First-principles data

* Fm-3m K2S(111) on Fm-3m Na2Te(111): r2SCAN+rVV10 with HSE06 band edges valence offset (film less substrate) -0.0712 eV, conduction offset (film less substrate) 0.564 eV
* Pnma SrZrO3(010)/P42/nmc HfO2(001), coincidence cell 2: r2SCAN+rVV10 with HSE06 band edges valence offset (film less substrate) 1.28 eV, conduction offset (film less substrate) 0.283 eV
* R-3m Ba3Nb2O8(01-12)/P4/nmm LaCuOSe(102): r2SCAN+rVV10 with HSE06 band edges valence offset (film less substrate) -3.42 eV, conduction offset (film less substrate) 0.151 eV
* P42/mnm SnO2(100)/R-3c TeO3(10-11): r2SCAN+rVV10 with HSE06 band edges valence offset (film less substrate) 0.135 eV, conduction offset (film less substrate) -0.159 eV
* I-42d CuBS2(101)/R-3c InBO3(10-11): r2SCAN+rVV10 with HSE06 band edges valence offset (film less substrate) 2.90 eV, conduction offset (film less substrate) 0.877 eV
* F-43m BeSe(110)/I-42d CuAlS2(110): r2SCAN+rVV10 with HSE06 band edges valence offset (film less substrate) -0.134 eV, conduction offset (film less substrate) 0.0667 eV
* P-3m1 CaI2(0001)/P-3m1 CaMg2Sb2(0001): r2SCAN+rVV10 with HSE06 band edges valence offset (film less substrate) -3.89 eV, conduction offset (film less substrate) -0.784 eV
* I-42m Zr3GeO8(001)/P43212 ZnP2(001): r2SCAN+rVV10 with HSE06 band edges valence offset (film less substrate) -3.29 eV, conduction offset (film less substrate) 0.302 eV
* P42/mnm SnO2(100) on P41212 SiO2(001): r2SCAN+rVV10 with HSE06 band edges valence offset (film less substrate) 0.0866 eV, conduction offset (film less substrate) -4.62 eV
* Fm-3m NaBr(100)/I-42m Cu2HgSiTe4(001): r2SCAN+rVV10 with HSE06 band edges valence offset (film less substrate) -2.72 eV, conduction offset (film less substrate) 1.93 eV
* Pm-3m KMgF3(100)/F-43m AlP(110), coincidence cell 2: r2SCAN+rVV10 with HSE06 band edges valence offset (film less substrate) -5.29 eV, conduction offset (film less substrate) 2.24 eV
* F-43m InP(111)A/P63mc CdS(0001)B, coincidence cell 2: r2SCAN+rVV10 with HSE06 band edges valence offset (film less substrate) 0.609 eV, conduction offset (film less substrate) -0.200 eV; vs experiment: the interface of CdS with InP: conduction band offset 0.56 eV (in size, p-InP on N-CdS, C-V intercept); the interface of InP with CdS: valence band offset 0.77 eV (in size, (100) face, crystalline CdS on InP(100), photoemission)
* R-3m KNdTe2(10-14)/R-3m KErTe2(10-14): r2SCAN+rVV10 with HSE06 band edges (remark: 4f levels left out) valence offset (film less substrate) -0.217 eV, conduction offset (film less substrate) -0.274 eV
* F-43m InP(110) on Pna21 BiInO3(010): r2SCAN+rVV10 with HSE06 band edges valence offset (film less substrate) 1.27 eV, conduction offset (film less substrate) -1.18 eV
* Fm-3m CdO(100) on Fd-3m Gd2Ti2O7(100): r2SCAN+rVV10 with HSE06 band edges (remark: 4f levels left out) valence offset (film less substrate) 0.467 eV, conduction offset (film less substrate) -3.15 eV
* P21/c TaON(100)/Ia-3 Lu2O3(100): r2SCAN+rVV10 with HSE06 band edges valence offset (film less substrate) 0.236 eV, conduction offset (film less substrate) -2.40 eV
* P42/mnm MgF2(100)/C2/c Lu2SiO5(20-1), coincidence cell 2: r2SCAN+rVV10 with HSE06 band edges valence offset (film less substrate) -3.25 eV, conduction offset (film less substrate) -0.131 eV
* Fm-3m LiBr(100)/I41/amd In2S3(001): r2SCAN+rVV10 with HSE06 band edges valence offset (film less substrate) -0.570 eV, conduction offset (film less substrate) 3.63 eV
* P21/m V2O5(001)/Pnma CaSc2O4(100): r2SCAN+rVV10 with HSE06 band edges valence offset (film less substrate) -1.82 eV, conduction offset (film less substrate) -4.18 eV
* F-43m CdTe(111)B/P-3m1 BaMg2Sb2(0001): r2SCAN+rVV10 with HSE06 band edges valence offset (film less substrate) -0.458 eV, conduction offset (film less substrate) -0.333 eV
* F-43m ZnSe(110)/P2/c GdTaO4(001): r2SCAN+rVV10 with HSE06 band edges (remark: 4f levels left out) valence offset (film less substrate) 2.82 eV, conduction offset (film less substrate) -0.438 eV
* F-43m AlAs(110)/Cmcm InVO4(112): r2SCAN+rVV10 with HSE06 band edges valence offset (film less substrate) 3.21 eV, conduction offset (film less substrate) 0.541 eV
* Pnma SrSnO3(010)/F-43m ZnSe(100), coincidence cell 2: r2SCAN+rVV10 with HSE06 band edges valence offset (film less substrate) -0.996 eV, conduction offset (film less substrate) 0.236 eV
* F-43m ZnTe(110)/Fm-3m RbBr(110): r2SCAN+rVV10 with HSE06 band edges valence offset (film less substrate) 2.20 eV, conduction offset (film less substrate) -1.12 eV